Simulation summary

- interstitial H near the interface of SiO2 on 4H-SiC(11-20), 1.8 Å into the amorphous SiO2 from interface 1, bonded to 1 O at charge +1, bonded to 1 O at charge -1: TASK (remark: one site in one model; its rebonding leaves an atom further out short of a bond; the defect moves or rebonds away from this site; the H stays a proton, with its electrons on the stack's own atoms; its depth differs with its charge; the same calculation in HSE06 missed its lab check) E(+1/-1) − E_V in terms of the 4H-SiC valence band edge 1.38 eV
- second intermediate species formed when an aqueous HF2⁻ ion breaks the tungsten–oxygen bond of the WO3 model compound WO2(OH)-OWO2OH, 2 further explicit waters, etchant at 1 mol/L, a path on which the metal first binds the new group; at this point: with the bond whole and a new group other than water on the metal: ωB97M-V/SMD//B3LYP-D4 Wiberg bond index (WBI) for the W-O bond to the departing group 0.79, IAO charge on the central W atom 2.11 e, IAO charge on the leaving O -0.83 e
- a-GaZnO (Ga:Zn = 5:1), O atom (bonded to 1 Ga and 2 Zn; 2.28 Å from the defect) at interstitial H (charge -1; as a hydroxyl; nearest metals Ga at 2.4 Å, Ga at 2.5 Å, Ga at 2.5 Å, Ga at 2.7 Å and Ga at 2.9 Å): HSE06 on r²SCAN geometries (remark: such values missed their lab check; a learned potential made the glass; metals trap two of the electrons; includes a lasting rearrangement of the glass) ¹⁷O NMR quadrupolar coupling parameter C_Q 4.23 MHz
- MgAl2O4 spinel (Fd-3m), Pb dopant on a Mg site, Δμ_i = 0 for all elements, relative to the elemental phases: rev-vdW-DF2 with HSE06 band edges (remark: not checked against measurements) defect formation energy with E_F halfway between the VBM and CBM 6.65 eV, favoured charge state with the Fermi energy at the middle of the band gap 0.00 e
- a-GaZnO (Ga:Zn = 1:1), O atom (bonded to 2 Ga and 1 Zn; 2.97 Å from the defect) at interstitial H (charge -1; as a hydroxyl; nearest metals Ga at 2.3 Å, Zn at 2.4 Å, Zn at 2.6 Å, Zn at 2.7 Å and Zn at 2.9 Å): HSE06 on r²SCAN geometries (remark: such values missed their lab check; a learned potential made the glass; metals trap two of the electrons) ¹⁷O NMR quadrupolar coupling parameter C_Q 4.97 MHz
- w-AlN, Ca–Mg defect pair (Ca_Al–Mg_Al), charge 0, spin 1, about Cs symmetry, nucleus: Al with 4 N at 1.86 to 1.94 Å, 1.94 Å from the atom with the most spin: r²SCAN on HSE06 geometries (remark: the ground state is unsure) ²⁷Al C_Q 8.22 MHz, Voronoi spin population of the atom -0.002 electrons
- Ge (Fd-3m) with Be on 3.12% of the Ge sites (1.4×10²¹ cm⁻³), periodic array of neutral dopants, at the undoped r2SCAN lattice, no spin-orbit coupling, conduction band edge taken at L: HSE06 on r²SCAN geometries (remark: not checked against measurements) carrier group velocity at the Fermi surface divided by that of the pristine host band, corrected for the array's zone folding 1.01, fraction of spectral weight remaining in the unfolded band at the Fermi surface (FS) 90 %, Be band character at E_F 2.7 %, site-projected band weight at the Fermi surface (replaced atom, before doping) 3.1 %
- a-InGaO (In:Ga = 1:1), O atom (bonded to 3 Ga; 2.45 Å from the defect) at interstitial H (charge -1; as H on metal; nearest metals Ga at 1.7 Å, In at 1.8 Å, Ga at 2.7 Å, In at 3.1 Å and Ga at 3.3 Å): r²SCAN (remark: not checked against measurements; a learned potential made the glass; usually not the lowest form at this charge; includes a lasting rearrangement of the glass; without the cell's charged background, about 0.2 eV higher per unit of positive charge; with the core hole its sign may differ) O 1s XPS binding energy shift (initial-state approximation) referenced to the mean of all O sites in the defect-free film 0.41 eV, initial-state ΔBE(O 1s) vs. the same atom without the defect 0.02 eV
- surface reaction H2O* → OH* + H* over Rh(111) at a Me-amd coverage of 2.5 per nm², 1.57 nm² cell, Me-amd: N,N'-dimethylacetamidinate: RPBE//rev-vdW-DF2 forward activation barrier from the adsorbed reactant 1.28 eV, reverse activation barrier from the separately adsorbed products 0.92 eV
- Ti2N (P4_2/mnm), niobium impurity atoms dissolved, chemical-potential range limited by precipitation of the pure elements or by vacancies forming spontaneously, without other compounds as competing phases: r²SCAN (remark: not checked against measurements) equilibrium E_a for interstitial diffusion from the ground-state site, Ti-rich 6.05 eV, equilibrium E_a for interstitial diffusion from the ground-state site, N-rich 8.26 eV
- clean (100) face of germanium with p(2×2)-ordered buckled dimers, band of the skeletal bend at Ge bonded to three Ge and N (one mode per cell) at the reacting site after the step Hf(NEtMe)4 → Hf(NEtMe)3* + NEtMe*, 1.3 nm² surface cell: GGA-PBEsol (remark: another conformer than in r2SCAN+rVV10; the product may have lower forms) harmonic wavenumber 303 1/cm
- HfZrO4 (Pc), S on O's site, on the O site with 2 Hf + 2 Zr neighbours at a mean 2.19 Å, net spin 1 μB at charge +5 and 0 μB at charge +4, in a metastable form at charge +5: r²SCAN (remark: it has rearranged away from the named sites; one charge is never the lowest (negative U); an unsure charge correction; one charge would lose its carrier to a band; a lower structure may be missing) ΔQ in the one-dimensional configuration coordinate diagram (+5/+4) 2.06 amu^½ Å, max. atomic displacement, +5/+4 0.10 Å
- beta-Ga2O3 (C2/m), Hf on Ga's site next to a vacancy of Ga, on the Ga site with 4 O neighbours at a mean 1.84 Å and the Ga site with 4 O neighbours at a mean 1.84 Å, net spin 2 μB at charge +2 and 1 μB at charge +1: HSE (remark: one charge is never the lowest (negative U); the pair isn't bound at some charges) ΔQ in the one-dimensional configuration coordinate diagram (+2/+1) 6.89 amu^½ Å, max. atomic displacement, +2/+1 0.68 Å
- an interstitial N2 molecule in amorphous In-Ga-Zn oxide (In:Ga:Zn = 10:1:1): r²SCAN (remark: a learned potential made the glass; not checked against measurements; a lower hop is often missed; one hop doesn't show how mobile it is) standard deviation across sites adjoining voids of the lowest barrier height ΔE‡ for one-step relocation of N2 (net charge 0) 0.64 eV
- Sn at the Σ5 (001) twist grain boundary in fcc Ir, 1.35 solute atoms per nm²: RPBE (remark: the same calculation in r2SCAN missed its lab check) ΔE_seg of the lowest-energy segregation site vs. the most stable bulk Ir site (negative = favourable) -0.86 eV
- reaction of HOCl with GeH(OH)2(GeH3) in water to give HCl and GeH(OH)2(OGeH3), un-ionized molecules at 1 M in pure water, without explicit solvation: LC-ωPBE-D3(BJ)/SMD//B3LYP-D4 (remark: checked against only a few measurements) ΔG at 25 °C -292.0 kJ mol⁻¹